First-principles data

compound  space group  system  method  result
rhombohedral Ni2IrLa  R3m, #160  (11-20) face, 8.4 Å thick  r²SCAN  workfunction 3.64 eV
Hg2Mg2Zn2SSe5  Cm  -  r²SCAN  electron effective mass 0.14 m0